near-interface Ga dangling bond (three N neighbours) with an extra O, SiO2 on polar-face Al0.25Ga0.75N, 0.6 Å into the Al0.25Ga0.75N from interface 1, the metal face, (0001), of Al0.25Ga0.75N against SiO2; r2SCAN (remark: one site in one model; a metastable level in HSE06; a lower structure may be missing; the passivant also bonds to other atoms; the passivant doesn't stay bonded at the defect; the defect moves or rebonds away from this site; the same calculation in HSE06 missed its lab check); transition level above valence band of Al0.25Ga0.75N (+1/0) 0.73 eV